Calculations on CsYCdSe<sub>3</sub> (Cmcm) with DFT (PBEsol) yield an E<sub>form</sub> of -1.38 eV atom⁻¹.